With PBEsol+DMFT, we obtain for RuIr2Co (space group I4/mmm) a theoretical energy gap of 0.00 eV.
Calculations on Rb2 Se5 V1 (space group C2, No. 5) with MACE-MPA-0 (machine-learned potential) (remark: not the ground state) yield a min. optical phonon freq. at Γ (imag. as negative) of 22.70 cm⁻¹.
With PET-MAD-S 1.6 (machine-learned potential), we obtain for Au4Li2Pd (space group Immm) a volume of 16.0 Å³/atom.
Calculations on the (110) surface plane of Pt1 Ti1 (space group P4/mmm, No. 123) (17.7 Å thick layer) with r2SCAN+SOC yield a density of electronic states g(E) within roughly 0.2 eV on either side of the Fermi level of 1.155 states/eV per atom.